{"compound": "Ag₄Hf₃Sc", "space_group": "I4mm, #107", "method": "PBEsol", "V/N [A^3/atom]": 18.9}
{"compound": "L12 CdPt₃", "experimental value": "a = 3.977 Å (α', ordered Cu3Au type)", "method": "r2SCAN", "lattice parameter a [Å]": 4.004, "crystallographic density Dx [g/cm^3]": 18.05, "average nearest-neighbour interatomic distance [Å]": 2.831, "shortest Pt–neighbor distance in the first coordination shell [Å]": 2.831, "maximum first-shell Pt–neighbour separation r_max [Å]": 2.831}
{"compound": "LaPPt", "space_group": "P-6m2, #187", "method": "PET-OMAD-S (machine-learned potential)", "V/N [A^3/atom]": 20.6}
{"compound": "Hg₃S₂Te", "space_group": "R3m, #160", "method": "Stillinger-Weber (force field)", "second-order elastic constant C44 [GPa]": 17.67, "polycrystalline Poisson's ratio ν (Hill average)": 0.357, "polycrystalline P-wave velocity [km/s]": 3.154, "transverse sound velocity vt of the polycrystalline aggregate [km/s]": 1.486, "θD from the mean sound velocity [K]": 164.8}
{"compound": "cristobalite-type AlPO4", "space_group": "I-4", "system": "+0.75% uniaxial strain along [100]", "experimental value": "unstrained AlPO4 (phase not stated): optical gap = 8.1 eV", "method": "N12-SX", "calculated E_gap [eV]": 7.68}
{"compound": "Cu₂InO₂ScTe₂", "space_group": "P4mm, #99", "system": "at 10 GPa", "method": "HSE06", "remark": "without LO-TO splitting", "highest-frequency Γ mode without LO–TO splitting [cm-1]": 556}
{"compound": "Fe5NiGa2", "space_group": "I4/mmm", "system": "-1% biaxial strain in the (100) plane", "method": "r2SCAN", "remark": "without LO-TO splitting", "highest-frequency Γ mode without LO–TO splitting [cm-1]": 319}
{"compound": "AlB2N3", "space_group": "Cmc21", "system": "+1% biaxial strain in the (001) plane", "method": "HSE06", "calculated E_gap [eV]": 5.71}
{"compound": "AgCl₆CsSn", "space_group": "P312, #149", "method": "r²SCAN0", "calculated E_gap [eV]": 4.37}
{"compound": "Ge₄PbS₂SnTe₄", "space_group": "Cm, #8", "system": "+3% biaxial strain in the (001) plane", "method": "PBEsol", "ΔE vs. the undeformed cell [meV/atom]": 8.805, "average in-plane stress (σxx + σyy)/2 (tensile > 0) [GPa]": 1.733}
{"compound": "Ta2C", "space_group": "Fd-3m", "method": "LDA", "density of states N(E) averaged over approximately EF ± 0.4 eV [states/eV per atom]": 0.669}
{"compound": "Al₂N₄ZnZr", "space_group": "Pm, #6", "method": "HSE06", "lowest optical phonon frequency at Γ (imaginary shown as negative) [cm-1]": 136.1}
{"compound": "ScCdPd4", "space_group": "F-43m", "method": "PBEsol", "density of states N(E) averaged over approximately EF ± 0.2 eV [states/eV per atom]": 0.403, "arithmetic mean of the Voigt and Reuss shear moduli [GPa]": 60.38, "isotropic Young's modulus in the Voigt–Reuss–Hill (VRH) scheme [GPa]": 160.1, "second-order elastic constant C11 [GPa]": 211.5, "second-order elastic constant C12 [GPa]": 123.3, "second-order elastic constant C44 [GPa]": 74.56}
{"compound": "BaPb2SrO4", "space_group": "P4/mmm", "method": "PBEsol", "calculated E_gap [eV]": 0.23}
{"compound": "NaIF6", "space_group": "R-3", "method": "r2SCAN", "calculated E_gap [eV]": 4.05}
{"compound": "Ge5S2Se3", "space_group": "R-3m", "method": "LDA", "remark": "without LO-TO splitting", "highest-frequency Γ mode without LO–TO splitting [cm-1]": 248}
{"compound": "rock-salt CdSe", "system": "+2% biaxial strain in the (001) plane, other dimensions held", "method": "r2SCAN", "density of states N(E) averaged over approximately EF ± 0.2 eV [states/eV per atom]": 0.181, "mean Fermi velocity ⟨vF⟩ [10⁵ m/s]": 3.016, "ΔE vs. the undeformed cell [meV/atom]": 7.778, "average in-plane stress (σxx + σyy)/2 (tensile > 0) [GPa]": 2.880}
{"compound": "LaNRh₂Si₂", "space_group": "I4/mmm, #139", "system": "+4.5% biaxial strain in the (100) plane", "method": "r2SCAN", "density of states N(E) averaged over approximately EF ± 0.2 eV [states/eV per atom]": 0.417, "ΔE vs. the undeformed cell [meV/atom]": 52.53, "average in-plane stress (σxx + σyy)/2 (tensile > 0) [GPa]": 11.00}
{"compound": "BiGa₂O₈Sb", "space_group": "Immm, #71", "method": "PBEsol", "V/N [A^3/atom]": 11.3}
{"compound": "In₂O₆Sr₃", "space_group": "I4/mmm, #139", "system": "on the lattice of Sr3Ga2O6", "method": "WC", "calculated E_gap [eV]": 1.37}
{"compound": "O₃SrZn₂", "space_group": "Immm, #71", "method": "SevenNet-0 (machine-learned potential)", "bulk modulus K [GPa]": 115}
{"compound": "Ba2CuAl2", "space_group": "R-3m", "method": "r²SCAN+SOC", "V/N [A^3/atom]": 32.9}
{"compound": "AuCu2VSe4", "space_group": "P-42m", "method": "r2SCAN", "E_form [eV atom⁻¹]": -0.48}
{"compound": "RbYSTe", "space_group": "R3m", "system": "on the lattice of CsYSTe", "method": "vdW-DF-cx", "calculated E_gap [eV]": 1.19}